First-principles data

*CCH$_2$CH$_2$CO → *CCHCH$_2$CO + *H over Ru(0001) was studied in rev-vdW-DF2 (remark: this method missed its lab check), where its activation energy from the adsorbed reactant equals 0.48 eV.